rhombohedral BaTiO3 in R3m, interstitial Mo, in the growth that favours it most, with chemical potentials relative to the elements of 0 eV for Mo / r²SCAN with HSE06 band edges (remark: a lower state may be missing; the guest may have taken a host atom's site; not checked against measurements) / formation energy E_f of the defect with charge +3 for a Fermi level at the top of the valence band -2.33 eV
the gas-phase ligand exchange NiCl2 + SiH(CH3)3 → NiHCl + SiCl(CH3)3 / ωB97X-D3(BJ) / d(Ni–H) of the new bond in the first product 1.52 Å / Ni–H Mayer bond order in the first product (new bond) 0.96 / Hirshfeld partial charge on the Ni atom of the first product 0.42 e / r_Si–Cl (new bond in product 2) 2.08 Å / Mayer bond index for the Si-Cl bond formed in the second product 1.09 / q(Si) (Hirshfeld, second product) 0.39 e
O-vacancy defect in an a-In-Al-O film composition of In:Al = 2:1 (atomic) / DD-PBE0 (remark: a learned potential made the glass; not checked against measurements; in r2SCAN it would probably ionise first at most sites; a larger cell would probably lower r2SCAN's barrier at most sites) / σ of the lowest one-hop vacancy barrier over sites, charge 0 1.08 eV
TiN(001)/m-HfO2(010)/TiN(001) stack with 7.5 extra O atoms per nm², O atom (bonded to 1 H at 0.99 Å, 1 Ti at 2.04 Å and 2 Hf at 2.25 to 2.51 Å; bonded to the added H; 2.2 Å into the monoclinic HfO2(010) from the electrode's outer plane) at interstitial H (2.1 Å into the monoclinic HfO2(010) from the electrode's outer plane) in a stack / LAK ΔSCF on r²SCAN geometries (remark: atoms' shifts narrowly missed their lab check; one small model of the interface; the oxide's binding energies are probably too high) / O 1s CEBE (zero at EF, scale calibrated to one measured line) 531.25 eV
aqueous-phase Si-H cleavage reaction between HF and the SiH(SiH3)2-H cluster representing silicon, 4 additional explicit water molecules, 1 M etchant, associative mechanism / DLPNO-CCSD(T)/CBS//B3LYP-D4 plus ωB97M-V/SMD solvation (remark: this method missed its lab check) / free energy of the pre-reaction complex with respect to the isolated reactants at 25 °C 34.3 kJ mol⁻¹ / ΔG(INT) vs. separated reactants (adduct, 25 °C) 92.3 kJ mol⁻¹ / ΔG(separated reactants → TS2) at 25 °C (2 H transfers with Si–H bond breaking) 101.5 kJ mol⁻¹ / product-complex free energy at 25 °C, referenced to the free reactants -24.2 kJ mol⁻¹
Ga- and V-codoped o-ZrO2 (Pca2₁), Ga at 9.38% and V at 9.38% of the cation sublattice, fully relaxed, single Zr26Ga3V3O64 SQS / r²SCAN+rVV10 (remark: the polar phase is strongly distorted) / crystal volume per cation-sublattice site 33.55 Å^3 / average polar distortion amplitude per anion, measured from the fluorite positions 0.179 Å
the reaction CH3OH* → CH2OH* + H* on Ir(111) precovered with 3.9 CO per nm², 1.03 nm² cell / r²SCAN+rVV10//rev-vdW-DF2 (remark: the same calculation in rev-vdW-DF2 missed its lab check on clean surfaces' barriers) / activation energy from the adsorbed reactant 0.83 eV / reverse reaction barrier with respect to separately adsorbed products 0.98 eV / change in apparent activation energy relative to the clean surface, both measured from the gas phase 0.18 eV
gas-phase protolysis Ir(EtCp)(CO)2 + CH3OH → Ir(CH3O)(CO)2 + EtCpH, EtCpH: 1-ethylcyclopentadiene / transition-state theory with Eckart tunneling on r²SCAN-D4//ωB97X-D3(BJ) (remark: the same calculation in ωB97M-V missed its lab check on rates; part of the path wasn't followed, so the barrier may be higher) / log₁₀[k∞(100 °C)/(cm³ molec⁻¹ s⁻¹)] -27.1 / log₁₀[k∞(200 °C)/(cm³ molec⁻¹ s⁻¹)] -23.1 / log₁₀[k∞(300 °C)/(cm³ molec⁻¹ s⁻¹)] -20.9 / log₁₀[k∞(400 °C)/(cm³ molec⁻¹ s⁻¹)] -19.8
reaction CoCp2* → Co(cyclo[CCHCHCHCH])(Cp)* + H* on Co/Si-terminated CoSi(100) precovered with 3.8 I per nm², lateral cell area: 1.56 nm² / RPBE//rev-vdW-DF2 (remark: the search may have missed a lower arrangement of the layer; any barrier to entering the layer is left out) / ETS relative to the gas-phase reactant -0.15 eV
Rh(MeCp)(chd) adsorbed on Rh(211) precovered with 7.3 CO per nm², 1.78 nm² cell, chd: 1,3-cyclohexadiene / optB88-vdW//rev-vdW-DF2 (remark: the same calculation in rev-vdW-DF2 missed its lab check on clean surfaces) / energy of adsorption (negative = exothermic) -2.57 eV
all-amorphous ZrO2-on-Al2O3 stack, Zr atom (bonded to 5 O at 1.92 to 2.28 Å; 1.8 Å from the defect's centre; 4.5 Å into the amorphous ZrO2 from the interface) at an O vacancy (charge 0; 5.7 Å into the amorphous ZrO2 from the interface) in a stack / PBEsol ΔSCF on HSE06 geometries (remark: atoms' shifts narrowly missed their lab check; one small model of the interface; includes a wider rearrangement of the stack) / Zr 3d binding energy shift relative to the average inside the defect-free amorphous ZrO2 -0.87 eV / Zr 3d initial-state shift with respect to the average binding energy in the interior of the amorphous ZrO2 without the defect -0.49 eV / Zr 3d final-state shift, referenced to the mean peak position in the interior of the pristine amorphous ZrO2 -0.38 eV
zinc-blende cadmium sulphide, Pd-for-Cd substitution (Pd_Cd), chemical potentials referenced to the elemental phases / DFT-HSE06 (remark: a hybrid suits this metal reservoir poorly; not checked against measurements) / formation energy with the Fermi level at midgap 2.23 eV / most stable charge state with the Fermi level at midgap 0.00 e / formation energy E_f of the defect with charge +2 for a Fermi level at the top of the valence band 1.46 eV / formation energy E_f of the defect with charge +1 for a Fermi level at the top of the valence band 1.74 eV / formation energy E_f of the defect with charge 0 for a Fermi level at the top of the valence band 2.23 eV / formation energy E_f of the defect with charge -1 for a Fermi level at the top of the valence band 3.77 eV
α-cristobalite SiO2(101) with 4.9 single silanols per nm², band of the bend of OH bonded to Hf and Si (one mode per cell) at the reacting site before the step O-HfCl3* + MeNH2 → O-HfCl2(NHMe)* + HCl (earlier: HfCl4 binds at O-H and loses Cl as HCl), 1.6 nm² cell / DFT-PBEsol (remark: such values missed their lab check in r2SCAN+rVV10) / wave number (harmonic) 1152 cm⁻¹
a single O adatom on Cu(110) / r²SCAN+rVV10 (remark: not checked against measurements) / energy change on adsorbing an isolated atom on the surface (negative if bound) -4.702 eV
gas-phase exchange reaction of (TMEDA)CoCl2 with AlH(CH3)2 yielding (TMEDA)CoHCl and Al(CH3)2Cl, tmeda: tetramethylethylenediamine / ωB97X-D3(BJ) / r_Al–Cl (new bond in product 2) 2.11 Å / Mayer bond index for the Al-Cl bond formed in the second product 1.14 / q(Al) (Hirshfeld, second product) 0.58 e
rutile TiO2 (110) with no adsorbates, reaction ZnEt2 → ZnEt* + Et* (dissociative adsorption), lateral cell area of 1.15 nm² / r²SCAN+rVV10 (remark: sensitive to the slab's thickness) / zero-point energy correction to the activation energy from the adsorbed state -0.01 eV / zero-point correction to ETS, with the separated reactants as the zero of energy -0.03 eV / zero-point correction to E_ads before reaction -0.02 eV / ΔE_ZPE of the product state, referenced to the separated reactants -0.01 eV
h-boron nitride in P63/mmc, Mg–N defect pair (Mg_B–N_B), at the measured lattice, charge +1, atom: Mg with 4 N at 1.88 to 2.16 Å, part of the defect / HSE06 ΔSCF on r²SCAN geometries (remark: such values missed their lab check, which had only other elements; the frozen core may make Mg's shifts 10 to 20% too large) / Mg 2p core-level binding energy shift relative to substitutional Mg on the B site in charge state -1 2.71 eV
HfZrO4 in Pc, Au on Hf's site, net spin 1 μB at charge 0 and 0 μB at charge -1 / DFT-HSE06 (remark: such values missed their lab check) / Franck–Condon energy EFC in final charge state 0, from the ground-state geometry of initial charge state -1 1.10 eV / Huang–Rhys factor in charge state 0, starting from the geometry of charge state -1 30 / effective harmonic phonon energy of the q = 0 potential energy curve in the 0/-1 configuration coordinate diagram 30 meV / Franck–Condon energy EFC in final charge state -1, from the ground-state geometry of initial charge state 0 1.16 eV / Huang–Rhys factor in charge state -1, starting from the geometry of charge state 0 39 / effective harmonic phonon energy of the q = -1 potential energy curve in the 0/-1 configuration coordinate diagram 25 meV
SiH3Cl* dissociation into SiH3* and Cl* on the Si-terminated (112) surface of tetragonal MoSi2 with 5.6 preadsorbed I atoms per nm², lateral cell area: 1.24 nm² / harmonic transition-state theory on RPBE//rev-vdW-DF2 (remark: the surface itself rearranges; the barrier may be too high, as the path starts above the reactants' lowest state; the layer rearranges into a higher form than its reference, and a lower one may exist; the search may have missed a lower arrangement of the layer) / log10(k1/s⁻¹), forward step, T = 200 °C -16.5 / log10(k1/s⁻¹), forward step, T = 300 °C -11.7 / log10(k1/s⁻¹), forward step, T = 400 °C -8.3 / log10 kb (s⁻¹ per site, unit coverages) at 300 °C 3.5
bare buckled-dimer Ge(100)-p(2×2) surface, band of the Ge-N stretch of N bonded to two C and Ge (mixed with the motion of the slab's own bonds; the lower in wavenumber of 2 such; one mode per cell) at the reacting site after the step Hf(NEtMe)4 → Hf(NEtMe)3* + NEtMe*, A_cell = 1.3 nm² / r²SCAN+rVV10 (remark: the product may have lower forms) / wave number (harmonic) 324 cm⁻¹ / harmonic wavenumber ν̃ of the deuterated analogue (D instead of H) 281 cm⁻¹
In-Ga-O in the amorphous phase (In:Ga at. ratio 1:1), O atom (bonded to 2 In and 2 Ga; 3.30 Å from the defect) at interstitial H (charge +1; as a hydroxyl; nearest metals Ga at 2.3 Å, Ga at 2.5 Å, In at 2.7 Å, In at 2.8 Å and Ga at 3.3 Å) / DFT-r2SCAN (remark: not checked against measurements; a learned potential made the glass; includes a lasting rearrangement of the glass; without the cell's charged background, about 0.2 eV higher per unit of positive charge; with the core hole its sign may differ) / initial-state O 1s core-level binding energy shift relative to the O average in the defect-free film 0.69 eV / defect-induced initial-state shift in the O 1s binding energy of the same atom 0.10 eV
reaction Ni(EtCp)* → Ni* + (EtCp)* on Ni/Si-terminated NiSi(010) (axes b < a < c) / harmonic transition-state theory on r²SCAN+rVV10//rev-vdW-DF2 (remark: the same calculation in rev-vdW-DF2 missed its lab check on barriers) / log10(k1/s⁻¹), forward step, T = 200 °C 3.3 / log10(k1/s⁻¹), forward step, T = 300 °C 5.0 / log10(k1/s⁻¹), forward step, T = 400 °C 6.2 / log10 kb (s⁻¹ per site, unit coverages) at 300 °C 2.7
interstitial H in amorphous In-Sn-Zn oxide (In:Sn:Zn = 3:1:2), Fermi level at the conduction band minimum, against ½H2 / HISS (remark: a learned potential made the glass; not checked against measurements) / site-to-site standard deviation of the formation energy in charge state +1 0.21 eV / intersite standard deviation of the energy of formation at charge -1 (hydride centres only at charge -1) 0.31 eV
V_O–N complex (2 N in place of 2 O next to the vacancy) near the a-SiO2/a-InGaZnO4 interface in model 2, 0.5 Å into the a-InGaZnO4 from interface 2 / DFT-HSE06 (remark: one site in one model; the glass itself may hold the carrier; involves a charge at which two N have bonded as N2 or its anion; a nearby site is lower; a lower state of another sort isn't counted; the defect moves or rebonds away from this site; includes a wider rearrangement of the stack; an unsure charge correction; this method missed its lab check) / trap energy ET − EV for the +3/0 transition, with respect to the a-InGaZnO4 valence band 1.99 eV